First-principles data

monoclinic Pb2SnZnTe4 (lead tin zinc telluride) (space group Pm); optB88-vdW; cell volume per atom: 37.9 A^3/atom
orthorhombic MgCd3SeTe3 (space group Pmm2), uniaxially strained by -2% along [010]; optPBE-vdW; cell volume per atom: 34.0 A^3/atom
cubic Ba2NiSbO6 (space group Fm-3m); PBEsol; cell volume per atom: 12.7 A^3/atom
rhombohedral Ga3AlBP5 (space group R3m), uniaxially strained by -0.75% along [11-20]; r2SCANh; cell volume per atom: 18.5 A^3/atom